First-principles data

With r2SCAN+rVV10, we obtain for Br8 H2 K1 Os1 (P1̄) an electron mass (at 19° from [1−10]) of 6.3 m_e, an electron mass (at 20° from [110]) of 13 m_e and an electron mass (at 10° from c) of 30 m_e.

With r2SCAN+U, we obtain for FeRhF6 (R-3) an electron mass (in the ab plane) of 2.0 m_e and an electron mass (along c) of 1.6 m_e.

Calculations on Ag2 Er1 Gd1 S4 (Cmm2) with r²SCAN yield an electron mass (along a) of 0.48 m_e, an electron mass (along c) of 0.54 m_e and an electron mass (along b) of 0.87 m_e.

Calculations on Cs1 O12 P3 Th2 (C2/c) with r²SCAN yield an electron mass (at 14° from c) of 20 m_e, an electron mass (along b) of 35 m_e and an electron mass (at 14° from the normal to the bc plane) of 50 m_e.

Calculations on claudetite I (arsenic trioxide) with r2SCAN+rVV10 yield an electron mass (at 8° from c) of 0.97 m_e, an electron mass (along b) of 1.0 m_e and an electron mass (at 8° from the normal to the bc plane) of 9.0 m_e.

Calculations on H3 O8 P1 Rb2 Se1 (Pc) with r²SCAN yield an electron mass (at 11° from the normal to the ab plane) of 0.66 m_e, an electron mass (along b) of 0.70 m_e and an electron mass (at 11° from a) of 0.74 m_e.

Calculations on As4 Pb9 S15 (R3m) with r2SCAN+rVV10 yield an electron mass (in the ab plane) of 1.2 m_e and an electron mass (along c) of 1.3 m_e.

Calculations on C₁₃H₈N₄O (P1̄) with r2SCAN+rVV10 yield an electron mass (at 10° from [111]) of 1.4 m_e, an electron mass (at 28° from a) of 2.5 m_e and an electron mass (at 14° from b) of 15 m_e.

With r2SCAN+rVV10, we obtain for C₁₃H₁₈N₄S (P1̄) an electron mass (at 23° from [1−10]) of 9.1 m_e.

With r2SCAN+rVV10, we obtain for zinc hydrazinecarboxylate (ZnC₂O₄N₄H₆) (Pc) an electron mass (along b) of 1.1 m_e, an electron mass (at 9° from the normal to the bc plane) of 1.2 m_e and an electron mass (at 9° from c) of 4.8 m_e.

With r2SCAN+rVV10, we obtain for PbZnO2 (Pmn21) an electron mass (along a) of 0.46 m_e, an electron mass (along c) of 0.55 m_e and an electron mass (along b) of 2.9 m_e.

With r2SCAN+rVV10, we obtain for Sc2 Te6 Tl3 Y1 (C2/m) an electron mass (along a) of 0.56 m_e, an electron mass (along b) of 0.65 m_e and an electron mass (normal to the ab plane) of 23 m_e.

With r²SCAN, we obtain for lutetium fluoride (LuF₃) (P3̄m1) an electron mass (in the ab plane) of 0.52 m_e and an electron mass (along c) of 0.55 m_e.

With r2SCAN+U+rVV10, we obtain for As4 F18 Fe1 (P2₁/c) an electron mass (at 7° from the normal to the ab plane) of 3.5 m_e, an electron mass (along b) of 5.9 m_e and an electron mass (at 7° from a) of 7.5 m_e.

With r2SCAN+rVV10, we obtain for O1 S4 Sr5 (I4) an electron mass (in the ab plane) of 0.54 m_e and an electron mass (along c) of 0.44 m_e.

Calculations on Ba3 I3 N1 (C2/m) with r2SCAN+rVV10 yield an electron mass (at 12° from a) of 0.33 m_e, an electron mass (at 12° from the normal to the ab plane) of 0.40 m_e and an electron mass (along b) of 0.47 m_e.